First-principles data

According to DFT (r2SCAN), Sc3Ga5BAl3N12 [P31m] (-1% biaxial strain in the (10-10) plane) has a c-axis length of 10.21 angstrom, a density of 4.597 g/cm³, a mean nearest-neighbor separation of 1.864 angstrom, a minimum first-shell distance around Ga of 1.898 angstrom, a distance from gallium to the furthest atom in its first coordination sphere of 2.052 angstrom and a strain component in the direction normal to (101̄0) of 0.764 %.

According to DFT (LDA), CsMgBi [No. 129] has a mh* (harmonic average over directions) of 0.381 mₑ, a Hill shear modulus of 11.82 GPa, an aggregate Young's modulus Y (VRH) of 29.99 GPa, an elastic constant C11 of 47.31 GPa and an elastic constant C12 of 7.13 GPa.

According to DFT (PBEsol), Al₂RuFeO₆ [No. 146] (remark: doubtful) has a density of states N(E) averaged over approximately EF ± 0.2 eV of 0.745 states/eV per atom, a spin polarization near the Fermi level of -7.63 % and a largest on-site spin moment of 3.419 μ_B.

According to MACE-MPA-0 (machine-learned potential), Sn₂GePb₂ [No. 160] has a B0 of 32 GPa.

According to DFT (PBEsol), Ga₂Al₂SiO₈ [No. 8] has a mean atomic volume of 10 Å³/atom.

According to HSE06@PBE, GaAl₅As₆ [No. 25] has a computed band gap of 2.1 eV.

According to MACE-MPA-0 (machine-learned potential), InGa₅P₃As₃ [No. 6] (-4.5% strain along the [100] axis, no transverse cell relaxation) has a strain energy of 19.69 meV/atom and an applied uniaxial stress (σ > 0 for tension) of -6.207 GPa.

According to rSCAN, caesium silver indium chloride double perovskite has a computed band gap of 1.4 eV.

According to DFT (PBE), Mn4PtNi5 [P4/mmm] has a density of 9.400 g/cm³, a mean nearest-neighbor separation of 2.503 angstrom, a cell length a of 2.969 angstrom, a c-axis length of 14.19 angstrom and a mean distance d_avg of the 12 nearest atoms from the Pt site of 2.720 angstrom.

According to DFT (r2SCAN), WReSe₄ [No. 187] (remark: doubtful: it includes the strain energy of another functional's geometry) has an enthalpy of formation of -0.3 eV atom⁻¹.

According to PET-OMAD-S+D3(BJ) (machine-learned potential), GaAl₂As₃ [No. 156] (+1.6% uniaxial strain parallel to [11̄00]) has a mean atomic volume of 22 Å³/atom.

According to DFT (LDA), wurtzite CdTe [P63mc] (started as wurtzite) has an elastic constant C33 of 78.54 GPa, an elastic constant C44 of 12.25 GPa, a VRH Poisson's ratio of 0.355, an aggregate compressional wave velocity VP of 3.308 km/s, a transverse sound velocity vt of the polycrystalline aggregate of 1.568 km/s and a Debye temperature (elastic) of 163.5 K. In experiments on CdTe (F-43m), the Poisson's ratio is 0.4. In experiments on CdTe (cubic, F-43m), the Debye temperature is 162 K (300 K). In experiments on CdTe (zincblende, F-43m), the longitudinal speed of sound is 3.35 km/s and the transverse speed of sound is 1.7 km/s (300 K).